Calculated properties

compound & symmetry & case & method & remark & smallest-magnitude principal value of the ⁶⁷Zn hyperfine tensor [MHz] & principal component of A(⁶⁷Zn) with the second-largest absolute value [MHz] & zinc-67 hyperfine interaction along the principal axis of strongest coupling [MHz] \\
\hline
wurtzite ZnO & P63mc & Li on Zn's site next to a vacancy of Zn, charge -1, spin 1, about C1 symmetry, nucleus: Zn with 4 O at 1.94 to 2.00 Å, 5.33 Å from the atom with the most spin & hybrid DFT (HSE06) & the isotropic part lacks core polarization & -7.92 & -8.58 & -10.7 \\